r²SCAN+SOC run on RhPdBi4 (P4/mmm) finished: DOS near E_F (about ±0.4 eV) = 0.550 states/eV per atom
HISS run on Ni4Al(001) surface (I4/m), 7.1 Å thick layer finished: DOS near E_F (about ±0.2 eV) = 0.527 states/eV per atom
WC run on InP(001) surface (P42/mnm), 6.2 Å thick layer finished: VBM depth below vacuum = 5.03 eV; vs measured: InP (F-43m): ionisation energy 5.7 eV (sum of gap and electron affinity)
DFT-PBEsol run on Bi2Pd(110) surface (Fm-3m), 9.5 Å thick layer finished: work function = 4.23 eV